{"formula": "rutile (110) TiO2/GeO2 SL", "case": "2 and 2 cation planes in turn, stress-free, space group Pmma, the ideal rutile cell's axes a ≤ b", "xc": "PBEsol on r2SCAN+rVV10 geometries", "remark": "not checked against measurements", "a-axis Born effective charge averaged over the Ti atoms [e]": 5.48, "average Z*bb(Ti) [e]": 5.48, "average c-axis Born charge of titanium [e]": 7.65, "a-axis Born effective charge averaged over the Ge atoms [e]": 4.67, "average Z*bb(Ge) [e]": 4.67, "average c-axis Born charge of germanium [e]": 4.46}
{"formula": "perovskite-type SrTiO3 in which calcium replaces 4 of the strontium atoms in 8 formula units", "case": "one special quasirandom structure, (001) film biaxially strained by 0%, Pm phase, pseudocubic a ≤ b", "xc": "PBEsol on r2SCAN+rVV10 geometries", "remark": "not checked against measurements; for one orientation of the dopants", "a-axis Born effective charge averaged over the Ti atoms [e]": 6.15, "average Z*bb(Ti) [e]": 6.80, "average c-axis Born charge of titanium [e]": 6.92, "a-axis Born effective charge averaged over the O atoms [e]": -2.90, "average Z*bb(O) [e]": -3.11, "average c-axis Born charge of oxygen [e]": -3.15}